Q: What does r²SCAN give for LaRhF6 (#148) (remark: doubtful: it relaxed to a cell whose proportions differ from the given one's by over 8%)?
A: The hole eff. mass (directional harmonic avg.) is 5.046 m₀, the G_Hill is 10.82 GPa, the Hill-averaged Young's modulus is 26.93 GPa, the elastic stiffness coefficient c11 is 26.70 GPa and the elastic stiffness coefficient c12 is 4.55 GPa.

Task: estimate the r²SCAN+D3(BJ) result for Zr2Sn2PtS10 (P-3m1) (remark: doubtful: two programs disagree under rVV10).
Answer: hole eff. mass (directional harmonic avg.) 1.871 m₀